Task: estimate the SCAN+rVV10 result for Al<sub>3</sub>Cu<sub>3</sub>Ir<sub>2</sub> in P-62m, hexagonal.
Answer: electronic density of states near the Fermi level (within about 0.2 eV) 0.269 states/eV per atom